First-principles data

Measurements on Mo3P (I-42m) find a band gap of 0 eV (a metal, no gap). With PBE, we obtain for Mo3P [I-42m] a calculated energy gap of 0.00 eV.